Calculations on the (10-11) surface of HfBe2 (P6/mmm) with r2SCAN yield an adsorption energy of whole H2O in r2SCAN of -1.12 eV.

Calculations on a (11-21)-oriented Mn3N surface (P6322, no. 182) with r2SCAN yield an adsorption energy of whole H2O in r2SCAN of -0.90 eV.

With r2SCAN, we obtain for a (100)-oriented TiCo4Ga3 surface (I4/mmm, no. 139) an adsorption energy of whole H2O in r2SCAN of -0.87 eV.

With r2SCAN, we obtain for a (121)-oriented MnCo4 surface (I4/m, no. 87) an adsorption energy of whole H2O in r2SCAN of -0.67 eV.

Calculations on the (010) surface of Ac2Ir3Sn5 (Ibam) with r2SCAN yield an adsorption energy of whole H2O in r2SCAN of -0.76 eV.

Calculations on a (100)-oriented Ta3MnRu4 surface (P4/mmm, no. 123) with r2SCAN yield an adsorption energy of whole H2O in r2SCAN of -1.04 eV.

Calculations on a (100)-oriented HfTi3C4 surface (Pm-3m, no. 221) with r2SCAN yield an adsorption energy of whole H2O in r2SCAN of -0.71 eV.

Calculations on a (001)-oriented Ti3W2Re3 surface (Immm, no. 71) with r2SCAN yield an adsorption energy of whole H2O in r2SCAN of -0.65 eV.